Computed values

## orthorhombic Fe₃C₂ in Pnma, no. 62
r2SCAN results
theoretical VBM–CBM gap: 0.00 eV

## hexagonal ordered In₀.₅Ga₀.₅S₀.₅Se₀.₅ in P6̄m2, no. 187
GW (G0W0@PBE) results
theoretical VBM–CBM gap: 1.37 eV